| compound | system | theory | remark | E_b (positive if bound) vs. interstitial F 7.0 Å into amorphous InGaZnO4, E_F at the valence band maximum of amorphous InGaZnO4 [eV] | fluorine binding energy with respect to interstitial F 7.0 Å into amorphous InGaZnO4 (positive = bound), Fermi level in the middle of the amorphous InGaZnO4 band gap [eV] | binding energy (positive if bound) relative to interstitial F 7.0 Å into the amorphous InGaZnO4, Fermi level at the CBM of amorphous InGaZnO4 [eV] |
|---|---|---|---|---|---|---|
| F-decorated O vacancy near the interface of amorphous SiO2 on amorphous InGaZnO4 (interface model 2) | 1.2 Å into the amorphous InGaZnO4 from interface 1 | r²SCAN | one site in one model; the defect moves or rebonds away from this site; a nearby site is lower; a lower structure may be missing; not checked against measurements | 1.78 | 2.32 | 2.32 |